| Crystal | Symmetry | Functional | Result |
|---|---|---|---|
| LiPd5Be3Ga | P4/mmm | DFT (r2SCAN) | net spin moment 0.00 μB per atom |
| TmScTeS2 | Imm2 | DFT (r2SCAN) | cell volume per atom 27.0 Å³ per atom |